First-principles data

Formula  Symmetry  Theory  Remark  Result
Zn15PtTi16O48  P1  r2SCANh  -  calculated band gap including spin-orbit coupling 2.11 eV; density ρ 5.43 g/cm³; formation energy with respect to competing phases 36 meV atom⁻¹
Ba24Mo7PoO48  P-1  r2SCANh  -  calculated band gap including spin-orbit coupling 3.39 eV; density ρ 6.07 g/cm³; formation energy with respect to competing phases 22 meV atom⁻¹
Pr8O7Br8  P-4m2  HSE06  4f levels left out  calculated band gap including spin-orbit coupling 1.89 eV
Bi8Ti16O43  P1  HSE06  -  calculated band gap including spin-orbit coupling 2.19 eV
Zn8Ge6IrTaO24  P-1  r2SCANh  -  calculated band gap including spin-orbit coupling 1.70 eV; density ρ 7.48 g/cm³; formation energy with respect to competing phases 125 meV atom⁻¹
BiTa6O10(AsO4)5  P-4  HSE06  -  calculated band gap including spin-orbit coupling 3.10 eV
Cu15RhB16S32  P-4  r2SCANh  -  calculated band gap including spin-orbit coupling 1.38 eV; density ρ 4.16 g/cm³; formation energy with respect to competing phases 28 meV atom⁻¹
Ag8PbMg16CdGa6S32  P-42m  HSE06  -  calculated band gap including spin-orbit coupling 1.78 eV; density ρ 3.45 g/cm³; formation energy with respect to competing phases 28 meV atom⁻¹
Ca6La6AuGa17O6S36  P1  HSE06  -  calculated band gap including spin-orbit coupling 1.28 eV; density ρ 3.88 g/cm³; formation energy with respect to competing phases 34 meV atom⁻¹
Ag7Cu8InAl16S32  Cm  r2SCANh  -  calculated band gap including spin-orbit coupling 1.69 eV; density ρ 3.70 g/cm³; formation energy with respect to competing phases 71 meV atom⁻¹
Li11CuZr4Nb4Te8O48  P1  r2SCANh  -  calculated band gap including spin-orbit coupling 1.53 eV; formation energy with respect to competing phases 18 meV atom⁻¹
Cs8Zn11GeS16  P1  HSE06  -  calculated band gap including spin-orbit coupling 2.82 eV
Bi3NiGe2Sb3O18  P321  HSE06  -  calculated band gap including spin-orbit coupling 1.97 eV
B3AsP2  Cmc21  HSE06+D3  -  calculated band gap including spin-orbit coupling 1.62 eV; formation energy with respect to competing phases 13 meV atom⁻¹
Mg11ZnSe12  P3m1  HSE06  -  calculated band gap including spin-orbit coupling 2.80 eV
Ag2Au3Sc5O10  C2/m  HSE06  -  calculated band gap including spin-orbit coupling 3.04 eV
Mg6Pd5HfBr36  P321  HSEsol  -  calculated band gap including spin-orbit coupling 2.01 eV; density ρ 4.49 g/cm³; formation energy with respect to competing phases -1 meV atom⁻¹
Y2Al25N27  F222  HSE06  -  calculated band gap including spin-orbit coupling 3.71 eV
La16In14SnRuO48  P-1  r2SCANh  -  calculated band gap including spin-orbit coupling 1.88 eV; formation energy with respect to competing phases 15 meV atom⁻¹
Zn5Sn2Si3N10  I-4  HSE06  -  calculated band gap including spin-orbit coupling 3.08 eV
Ca7PtTa16O48  I4/mmm  r2SCANh  -  calculated band gap including spin-orbit coupling 2.69 eV; density ρ 7.44 g/cm³; formation energy with respect to competing phases 81 meV atom⁻¹
Ca4Ga4Al2O12(O2)  C2  HSE06  -  calculated band gap including spin-orbit coupling 4.49 eV; formation energy with respect to competing phases 21 meV atom⁻¹
Y4Bi4AuRhSn6O28  P1  r2SCANh  -  calculated band gap including spin-orbit coupling 1.63 eV; density ρ 7.70 g/cm³; formation energy with respect to competing phases 29 meV atom⁻¹
Y7SbI24  R3  HSE06  -  calculated band gap including spin-orbit coupling 3.10 eV